Computed values

zinc-blende GaAs (F-43m), Si–Be complex (SiGa–BeGa), energetically preferred configuration in each charge state by DD-r2SCAN → triply degenerate eigenvalue of the elastic dipole tensor (q = 0, > 0 for dilatation of the crystal) -7.2 eV
V2N (P-31m), dissolved Hf, rich limits set by the pure elements or spontaneous vacancies, ignoring other compounds by r2SCAN meta-GGA (remark: this method missed its lab check) → equilibrium activation energy for diffusion by the V vacancy mechanism, relative to its most stable site (V-rich limit) 5.14 eV, equilibrium activation energy for diffusion by the V vacancy mechanism, relative to its most stable site (N-rich limit) 3.50 eV
B1 MgO, C incorporated on the O sublattice (CO), total spin moment of 0 μB in the +6 charge state and 1 μB in the +5 charge state by r2SCAN meta-GGA (remark: it has rearranged away from the named sites; one charge is never the lowest (negative U); an unsure charge correction; one charge would lose its carrier to a band; the carrier changes its orbital on the way; from an extrapolated curve; such barriers missed their lab check, and real ones can be far lower) → electron capture barrier from Marcus theory (initial charge state +6) 2.36 eV, Marcus barrier for hole capture in charge state +5 1.09 eV
gaseous ScBr2(NH2), name: amidodibromoscandium by G0W0@ωB97X-D3(BJ)//ωB97X-D3(BJ) (remark: not checked against measurements) → binding energy of occupied level 7, counted from the highest, with levels of like energy grouped 16.7 eV, binding energy of occupied level 8, counted from the highest, with levels of like energy grouped 23.1 eV, binding energy of occupied level 9, counted from the highest, with levels of like energy grouped 26.3 eV